Task: estimate the r²SCAN result for monoclinic AlSi2P5 (space group Cc).
Answer: E_form -0.26 eV per atom

Task: estimate the r²SCAN result for rhombohedral CsP2 (space group R-3m).
Answer: mean atomic volume 34.0 Å³ per atom

Task: estimate the GGA-PBEsol result for monoclinic Ca5V4O9 (space group C2/m).
Answer: calculated band-gap energy 0.77 eV

Q: What does r2SCAN+rVV10 give for rhombohedral K4PtTe2 (space group R-3m)?
A: The crystal density is 3.77 g/cm3 and the cohesive energy per atom is 3.04 eV per atom.

Q: What does r²SCAN give for Na2BaVSe4 (space group P-421c)?
A: The crystal density is 4.29 g/cm3, the decomposition energy (negative if stable) is 20 meV per atom, the cohesive energy per atom is 3.78 eV per atom and the total density of states (TDOS) at E_F is 0.13 per eV per atom.

Q: What does r2SCAN+rVV10 give for rhombohedral La2Ru (space group R-3m)?
A: The mean atomic volume is 29.9 Å³ per atom.

Task: estimate the r²SCAN result for tetragonal Li2NiAs (space group P4/nmm).
Answer: crystal density 4.89 g/cm3, decomposition energy (negative if stable) 145 meV per atom, cohesive energy per atom 3.15 eV per atom and total density of states (TDOS) at E_F 0.43 per eV per atom

Q: What does r2SCAN+rVV10 give for NiS4 (space group P2/m)?
A: The highest magnetic moment on any atom is 0.85 μB, the saturation magnetization is 0.12 T, the magnitude of the spin polarisation of the Fermi-level density of states is 57 % and the energy advantage of parallel spin alignment over the best alternative arrangement is 16 meV per magnetic atom.

Q: What does GGA-PBE give for buetschliite-type K2Mn(SeO3)2?
A: The crystal density is 3.62 g/cm3 and the cohesive energy per atom is 3.99 eV per atom.

Task: estimate the PBEsol+DMFT at 600 K result for orthorhombic Tl2CuO4 (space group Cmce) (double counting: following, kelvin: 600).
Answer: share of the density of states projected onto magnetic ions at the poorer gap edge in dynamical mean-field theory (0 if there is no gap or a wide band sets it) 0.0 %

Task: estimate the r2SCAN+U result for monoclinic CrBrCl (space group C2/c).
Answer: magnetization M 0.00 Bohr magnetons per atom

Q: What does GGA-PBE give for rhombohedral AuPO3 (space group R32)?
A: The mean atomic volume is 34.3 Å³ per atom.